Compound	Space group	lab value	Theory	Remark	Magnetic moment per atom [μB per atom]
LiAgAl2Se4	I-4, #82	-	DFT (r2SCAN)	-	0.00
HoFe2Al	Pmma, #51	-	DFT (r2SCAN)	4f moments left out; the magnetic order is undecided	1.05
Co2MnSn	Fm-3m	saturation moment per atom 1.27 μB	DFT-PBEsol	-	1.25
V4SiSb2	I4/mcm, #140	-	DFT (r2SCAN)	-	0.00
Li2Cd2O3	C2/m	-	DFT (r2SCAN)	-	0.00
Cd2SnSiP4	I-4	-	DFT (r2SCAN)	-	0.00
CaPd5	P6/mmm, #191	-	DFT (r2SCAN)	-	0.00
Sr4BiAsO	I4mm, #107	-	r²SCAN+rVV10	-	0.00
Rb2AsCl5	I4mm	-	r²SCAN+rVV10	-	0.00
ZnMnFe4O8	F-43m, #216	Mn0.5Zn0.5Fe2O4 (alloy, spinel, Fd-3m): saturation moment per atom 1 μB	r²SCAN+U	-	1.07
Sr2CeTaO6	C2/m, #12	-	r²SCAN+U	the magnetic order is undecided	0.10
FeSbO4	I4_1md, #109	-	r²SCAN+U	-	0.00
Na4OBr2	I4/mmm, #139	-	DFT (r2SCAN)	-	0.00
ZrCoBi	F-43m, #216	-	r²SCAN+rVV10	-	0.00
ordered MoSe0.5S1.5	P3m1, #156	-	r²SCAN+rVV10	-	0.00
Ba3Ni6V2O8(AsO4)4	P1, #1	-	DFT (r2SCAN)	-	0.00
Nb5Pd4As4	I4/m, #87	-	DFT (r2SCAN)	-	0.00
Y2FeAl4Ge2	I4/mmm, #139	-	DFT (r2SCAN)	-	0.00
Ba3Ca2Si2N6	C2/c, #15	-	r²SCAN+rVV10	-	0.00
LiHf2H6	Immm	-	DFT (r2SCAN)	-	0.00
TiPd2	I4/mmm, #139	-	DFT (r2SCAN)	-	0.00
Ca2AuZn3	Cm, #8	-	DFT (r2SCAN)	-	0.00
Rb2S5	P2_12_12_1, #19	-	DFT (r2SCAN)	-	0.00
Co3MnO8	P6_3mc, #186	-	r²SCAN+U	-	0.00